Computed values

bare RuAl(110), surface Ru atom (bonded to 6 Al and 4 Ru, and to Cl of the adsorbate; level with the adsorbate-free surface's top heavy atom; one of 4 alike) beside reacted PCl3 (split into P (on Al and Ru) and 3 × Cl (on Al and Ru)), coverage 1.00 per nm² by r²SCAN on r²SCAN+rVV10 geometries (remark: other products may be lower) => Bader charge of Ru (ground state) -1.52 e, Bader charge of Ru (with the core hole, counting its charge) -1.39 e, range of the initial-state Ru 3d5/2 shifts over the like atoms (highest less lowest) 0.21 eV
Ru(0001)-(2×2) with 0.25 ML of O in hcp sites, surface Ru atom (bonded to 9 Ru, and to F of the adsorbate; 1.2 Å below the adsorbate-free surface's top heavy atom) beside adsorbed atomic F, coverage = 0.99/nm2 by r²SCAN on r²SCAN+rVV10 geometries => Bader charge of Ru (ground state) 0.32 e, Bader charge of Ru (with the core hole, counting its charge) 0.00 e